DFT results

| compound | space group | theory | modulus of rigidity [GPa] | Young's modulus E [GPa] |
|---|---|---|---|---|
| CuNi2YZn2 | Cmmm, orthorhombic | PBEsol | 59 | 154 |
| YTiO3 | Pca21 | r2SCAN+U | 76 | 187 |
| CrO6TeY | P-31c, trigonal | r2SCAN+U | 80 | 205 |
| As3SbSn2 | Immm, orthorhombic | LDA | 37 | 97 |
| Bi3LuO6 | R-3, rhombohedral | r²SCAN | 35 | 87 |
| Cu2Li4S8TaV | P-4m2, tetragonal | r²SCAN | 10 | 25 |
| Co2La3NbO9 | P2_1/c, monoclinic | r2SCAN+U | 64 | 168 |
| Cu2LuO4Sc | P-3m1, trigonal | r2SCAN+U | 42 | 114 |
| Ga2O5Sr2 | Pbca, orthorhombic | r²SCAN | 45 | 113 |
| HfS6Tb3 | P2_1/m, monoclinic | r2SCAN+rVV10 | 46 | 120 |
| Cl2Pd | P2_1/c, monoclinic | r²SCAN | 9 | 24 |
| TlAgO2 | I4/mmm | r²SCAN | 16 | 46 |
| Mg3SbAs | P3m1 | r2SCAN+rVV10 | 15 | 42 |
| OSn3Zr5 | P6_3/mcm, hexagonal | r²SCAN | 67 | 172 |
| HfO8Zr3 | I-42m, tetragonal | r²SCAN | 67 | 180 |
| Al4Ga4OsRu3 | C2, monoclinic | r²SCAN | 111 | 279 |
| Ga2In6S7Se | P1, triclinic | r2SCAN+rVV10 | 23 | 55 |
| LaSmTa2O8 | P21 | r²SCAN | 52 | 140 |
| AlAuO2 | Pna2_1, orthorhombic | r2SCAN+rVV10 | 31 | 85 |
| AcO4Ta | P2_1/c, monoclinic | r²SCAN | 52 | 137 |
| Ge2K2NbO10Ta | P-1, triclinic | r²SCAN | 50 | 123 |
| BiIO7S | P2_1/c, monoclinic | r2SCAN+rVV10 | 19 | 50 |
| Ta7W2ReSb2 | P-4m2 | r2SCAN+rVV10 | 101 | 265 |
| BGdO5Si | P2_1/c, monoclinic | r²SCAN | 80 | 202 |